| crystal | space group | method | volume [Å³ per atom] |
|---|---|---|---|
| MoCrNiRu | Pmmm | r2SCAN | 12.9 |